Within r2SCAN, Ga6ZrSc (P4/mmm, no. 123) is found to have an imaginary part of the interband dielectric function at 0.5 eV of 117, an imaginary part of the interband dielectric function at 0.75 eV of 44, an imaginary part of the interband dielectric function at 1 eV of 26, an imaginary part of the interband dielectric function at 1.25 eV of 22, an imaginary part of the interband dielectric function at 1.5 eV of 22 and an imaginary part of the interband dielectric function at 2 eV of 28. Ce2PS (I41/amd, no. 141) was studied in r2SCAN, where its volume per atom equals 25.4 Å^3/atom. Na4Ni7P6O24 (Cm, no. 8) was studied in r²SCAN+U, where its band-gap shift per unit pressure equals -21.0 meV/GPa, its calculated band-gap deformation potential dE_g/d ln V equals 1.79 eV, its calculated aV (lowest direct gap) equals 1.89 eV, its d ln μ/d ln V of the magnetic moment μ equals 0.01 and its bulk modulus of elasticity equals 85.4 GPa. Within r2SCAN, CaAlCmO4 (I4mm, no. 107) is found to have a total magnetic moment of 0.00 μB per formula unit. Within r2SCAN, BaMg2ZnIn (I4mm) is found to have a main component Vzz of the EFG tensor at In of 4.06 ×10²¹ V/m², an EFG asymmetry (In) of 0.00, an In quadrupolar coupling magnitude of 75.7 MHz and a highest pure quadrupole resonance frequency of indium of 12.6 MHz. Al2Ir2Y (I4/mmm, no. 139) was studied in r2SCAN, where its volume-normalized absorption cross section of a small nanosphere in water (400–700 nm) equals 16 μm²/μm³ and its volume-normalized absorption cross section of a small nanosphere in water (700–1350 nm) equals 5.3 μm²/μm³. Na5SiAs3 (P21/c, no. 14) was studied in r²SCAN+SOC, where its hole-band spin splitting equals 0.00 meV, its valence-band spin-splitting coefficient α equals 0.00 eV Å, its conduction-band spin splitting equals 0.00 meV and its linear spin-splitting coefficient of the conduction band equals 0.00 eV Å. Within r2SCAN, Ni6Sr3As2P4 (Immm, no. 71) is found to have a resistivity–mean free path product along the worst axis of 25.8 ×10⁻¹⁶ Ω m².